Calculated properties

crystal; space group; system; method; remark; result
scandium indium nitride (ScInN2); R-3m; (0001) in-plane biaxial strain of +1.6%; DFT-LDA; -; calculated direct gap Eg,dir 2.182 eV
V2Pd intermetallic; P4/nmm; P = 6 GPa; r2SCAN meta-GGA; -; volume per atom 13.4 Å³ per atom
Ga2AlAs2P; Cm; -; PET-OMAD-S+D3(BJ) (machine-learned potential); -; "speed of sound (longitudinal, polycrystalline) 5.318 km s⁻¹; isotropic aggregate VS 2.942 km s⁻¹; Debye temperature ΘD from the average sound velocity 352.4 K"
MnIrCoSi; F-43m; at 12 GPa; HSE06 hybrid DFT; without LO-TO splitting; top zone-centre optical mode 313 cm-1
strontium orthogermanate; I4/mmm; (001) biaxial strain, ε∥ = +2%, ε⊥ = 0; r2SCAN meta-GGA; -; "mean nearest-neighbour distance 2.088 Å; shortest Ge nearest-neighbour distance 1.887 Å; d_max from Ge to its first coordination shell 1.956 Å"
SnPtS2Se2; C2/m; +1.6% axial strain in the [001] direction; HSE06+D3(BJ); -; volume per atom 21.8 Å³ per atom
Ti6CN5; R32; -; r2SCAN meta-GGA; -; ΔEf -1.38 eV per atom
cadmium mercury sulfide (CdHg3S4); R3m; P = 0.5 GPa; Stillinger-Weber (force field); without LO-TO splitting; top zone-centre optical mode 370 cm-1